DFT results

Formula & Space group & Functional & C44 [GPa] & Poisson's ratio (Hill) & Longitudinal wave velocity of the polycrystalline aggregate [km/s] & Polycrystalline shear wave velocity [km/s] & Debye temperature (elastic) [K] \\
\hline
CdAg2SnTe4 & I-42m & PBEsol & 19.19 & 0.363 & 3.213 & 1.488 & 155.8 \\
YRhNiB2C & I-4m2 & SevenNet-l3i5 (machine-learned potential) & 32.97 & 0.388 & 6.069 & 2.596 & 384.7 \\